Computed values

According to DFT-PBEsol, a two-dimensional crystal of Ga3TeSeS (both in-plane lattice constants changed by +3%) has an electron affinity χ of 4.43 eV. According to DFT-PBE, a two-dimensional crystal of WMo2Re2S10 has an electron affinity χ of 4.36 eV.